gaseous SnH2(NHMe2), name: (dimethylamine)dihydridotin
functional: binary-encounter-Bethe (BEB) theory on Hartree-Fock orbitals with an ωB97M-V threshold
remark: not checked against measurements
kiz (Maxwellian, Te = 2 eV): 1.2e-15 m³/s
kiz (Maxwellian, Te = 3 eV): 6.4e-15 m³/s
kiz (Maxwellian, Te = 5 eV): 2.9e-14 m³/s
kiz (Maxwellian, Te = 10 eV): 1.2e-13 m³/s

gaseous C6H6, name: benzene
functional: binary-encounter-Bethe (BEB) theory on Hartree-Fock orbitals with an ωB97M-V threshold
remark: not checked against measurements
kiz (Maxwellian, Te = 2 eV): 4.4e-16 m³/s
kiz (Maxwellian, Te = 3 eV): 3.1e-15 m³/s
kiz (Maxwellian, Te = 5 eV): 1.8e-14 m³/s
kiz (Maxwellian, Te = 10 eV): 8.9e-14 m³/s